Computed values

Compound, Symmetry, Method, Remark, Result
BaS₃, P2₁2₁2, r2SCAN+rVV10 shifted to the HSE06 gap, -, computed absorption onset energy minus bandgap 0.15 eV; direct-transition absorption onset at α = 10 × 10⁴ cm⁻¹ 2.77 eV; direct absorption coefficient at 589 nm 0.76 per μm; maximum theoretical PV efficiency for a 0.5-micrometer-thick absorber (direct absorption only) 17.6 %
ScNiCuZn, F-43m, DFT (r2SCAN), "metallic, and in good metals electrons carry most of the heat", κel at 300 K from the Wiedemann–Franz relation 34 W/(m·K); Pugh's ductility index (B/G) 2.89; speed of sound (longitudinal) 5.11 km/s; transverse acoustic velocity 2.49 km/s; Debye velocity 2.80 km/s; Debye temperature 346 K; minimum lattice thermal conductivity κ_min 0.97 W/(m·K)